Computed values

LiBrO<sub>4</sub> in P2/c / rev-vdW-DF2 / magnetic moment per atom: 0.00 μB per atom